Simulation summary

| Formula | Space group | Case | Theory | Remark | Result |
|---|---|---|---|---|---|
| Cu5 Pt2 Zn1 | No. 139 | - | SOGGA | - | formation energy from the elements -0.2 eV atom⁻¹ |
| LaYCu2Se4 | P-3m1 | - | PBEsol | without LO-TO splitting | highest optical phonon frequency at Γ 333 1/cm |
| Cu2 S2 Se1 Sn1 | No. 36 | - | PET-OMat-S (machine-learned potential) | - | isotropic shear modulus μ (Hill approximation) 23.51 GPa; Hill-averaged Young's modulus 62.51 GPa; Poisson's ratio (Voigt–Reuss–Hill average) 0.329; polycrystalline longitudinal elastic wave velocity v_l 4.302 km/s; S-wave velocity of the polycrystalline material 2.170 km/s; Debye characteristic temperature from elastic data 260.3 K |
| LaYO4 | P1 | - | PBEsol | without LO-TO splitting | highest optical phonon frequency at Γ 850 1/cm |
| ZrTa5C6 | P-3m1 | - | rSCAN | - | density of states within about 0.4 eV of the Fermi energy 0.285 states/eV per atom |
| Br2 Cs1 I4 In2 Y1 | No. 1 | uniaxial [001] strain of +2% | PBEsol | - | energy relative to the unstrained structure 0.334 meV per atom; uniaxial tensile stress (negative in compression) 0.122 GPa |
| Cu3 S2 Se1 | No. 160 | - | mTASK | - | density of states within about 0.2 eV of the Fermi energy 0.747 states/eV per atom |
| Ag4 Au1 In1 | No. 10 | - | HSE03 | - | average volume per atom 18 Å3/atom |
| Au1 La2 Li1 O2 Te2 | No. 115 | in the LiLa2AuO2Se2 lattice | PBEsol | without LO-TO splitting | highest optical phonon frequency at Γ 431 1/cm |
| Al1 Co4 Ga5 Pt2 | No. 139 | - | HSE12s | - | theoretical VBM–CBM gap 0.0 eV |
| InLuZn | P-62m | - | PBEsol | - | bulk modulus K 79 GPa |
| Nb3 W4 | No. 166 | - | mBEEF | - | density of states within about 0.2 eV of the Fermi energy 0.456 states/eV per atom |